| Compound | Space group | Case | Theory | Remark | Result |
|---|---|---|---|---|---|
| AlGaN2 | P-4m2 | 3 + 3 superlattice | PBEsol | - | hole mass (harmonic mean over directions) 0.607 m_e |
| La2ScAlO6 | P4/mmm | 1 + 1 superlattice | r2SCAN | - | hole mass (harmonic mean over directions) 0.775 m_e |
| Sc2TaNbO8 | Cmmm | 1/1 superlattice | mBJ | - | hole mass (harmonic mean over directions) 2.598 m_e |
| ScInN2 | P3m1 | 1/1 superlattice | PBEsol | doubtful | hole mass (harmonic mean over directions) 0.591 m_e |
| GaAlO3 | Cm | - | r2SCAN | - | hole mass (harmonic mean over directions) 3.617 m_e |
| WMoSeSTe2 | P3m1 | 2/2 superlattice | LDA | doubtful: the gap is so narrow that the bands may be inverted | hole mass (harmonic mean over directions) 1.181 m_e |
| GdScO3 | P3m1 | 1/1 superlattice | PBE | - | hole mass (harmonic mean over directions) 1.044 m_e; largest spin moment on one atom 6.766 μB |
| WSeS | P-6m2 | 4/4 superlattice | PBE+D3(BJ) | - | hole mass (harmonic mean over directions) 0.797 m_e |